## splitting of HCOOH* into co-products HCO* and OH* on the (110) face of tungsten
r2SCAN+rVV10//rev-vdW-DF2 results
remark: not checked against measurements
reaction energy (each species adsorbed separately): -1.66 eV

## HF adsorbed on bare α-MoO3(010), coverage 0.77 per nm², intact
HSE06-D3//r2SCAN+rVV10 results
remark: not checked against measurements
adsorption energy (negative if bound): -0.17 eV